Task: estimate the rev-vdW-DF2 result for an ordered monolayer of the thiol C2H6S (R-SH → RS* + H*, R = ethyl, H* on a surface anion) on pristine GaN(10-10) (areal density 4.06 nm⁻², 2-molecule supercell) (remark: this kind of calculation missed its lab check; such changes were mostly too negative).
Answer: change in work function on coating (the step in the vacuum level, with no band bending) -0.91 eV

Q: What does optB88-vdW on rev-vdW-DF2 geometries give for an ordered monolayer of the phosphonic acid C11H23O3P (R-PO(OH)2 → RPO3H* + ½ H2, R = undec-10-enyl) on bare Ta(110) (5.21 molecules per nm², 2 per cell) (remark: this kind of calculation missed its lab check; such changes were mostly too negative; noisy by about 0.05 eV)?
A: The change in work function on coating is -2.31 eV.

Task: estimate the optB88-vdW on rev-vdW-DF2 geometries result for an ordered monolayer of the phosphonic acid C12H11O3P (R-PO(OH)2 → RPO3H* + ½ H2, R = biphenyl-4-yl) on unmodified aluminum (111) (areal density 3.63 nm⁻², 1-molecule supercell) (remark: this kind of calculation missed its lab check; such changes were mostly too negative; noisy by about 0.05 eV; a thicker slab binds a little more weakly).
Answer: change in work function on coating -1.63 eV

Q: What does rev-vdW-DF2 give for an ordered monolayer of the sulfonic acid C6H6O3S (R-SO3H → RSO3* + H*, R = phenyl, H* on a surface anion) on pristine (110) surface of rutile GeO2 (areal density 2.8 nm⁻², 1-molecule supercell) (remark: this kind of calculation missed its lab check; sensitive to the slab's thickness; such changes were mostly too negative)?
A: The change in work function on coating (the step in the vacuum level, with no band bending) is -2.41 eV.

Task: estimate the rev-vdW-DF2 result for an ordered monolayer of the carboxylic acid C7H5F9O2 (R-COOH → RCOO* + ½ H2, R = 1H,1H,2H,2H-perfluorohexyl) on unmodified gold (111) (areal density 2.75 nm⁻², 1-molecule supercell) (remark: this kind of calculation missed its lab check; such changes were mostly too negative; without the herringbone reconstruction).
Answer: change in work function on coating 0.07 eV

Q: What does optB88-vdW on rev-vdW-DF2 geometries give for an ordered monolayer of the phosphonic acid C7H9O3P (R-PO(OH)2 → RPO3H* + ½ H2, R = benzyl) on unmodified cobalt (0001) (areal density 3.17 nm⁻², 1-molecule supercell) (remark: this kind of calculation missed its lab check; such changes were mostly too negative; noisy by about 0.05 eV)?
A: The change in work function on coating is -1.75 eV.

Task: estimate the rev-vdW-DF2 result for an ordered monolayer of the alkyne C8H6 (R-C≡CH → RCC* + ½ H2, R = phenyl) on bare TiN(100) (3.74 molecules per nm², 1 per cell) (remark: this kind of calculation missed its lab check; such changes were mostly too negative).
Answer: change in work function on coating 1.00 eV

Q: What does BEEF-vdW on rev-vdW-DF2 geometries give for an ordered monolayer of the carboxylic acid C8H8O2 (R-COOH → RCOO* + ½ H2, R = benzyl) on unmodified ruthenium (0001) (areal density 4.54 nm⁻², 2-molecule supercell) (remark: this kind of calculation missed its lab check; such changes were mostly too negative)?
A: The change in work function on coating is -1.21 eV.